According to transition-state theory on r2SCAN+rVV10 (no better than guessing on published processes), the initial uptake of tricarbonyl(2,3-dimethylbutadiene)ruthenium after the inhibitor acetic acid (100 Pa; a full layer wherever it stays) on bare Ru(0001) versus methylated amorphous SiO2 (SiOCH model) with 2.8 Si-CH3 per nm² and 1.4 OH per nm² (10 Pa precursor partial pressure) (remark: this method missed its lab check on sticking probabilities; first steps on ideal surfaces, not a film's selectivity; one patch of a glass that a learned potential made; the slab may have a lower form; this approach missed its lab check on selectivity; uptake on Ru(0001) is rough; uptake on SiOCH may be too high) has a log10 of the ratio of the uptake rate on Ru(0001) to that on SiOCH at 150 °C of -11.8, a log10 of the ratio of the uptake rate on Ru(0001) to that on SiOCH at 250 °C of -9.8 and a log10 of the ratio of the uptake rate on Ru(0001) to that on SiOCH at 350 °C of -8.4.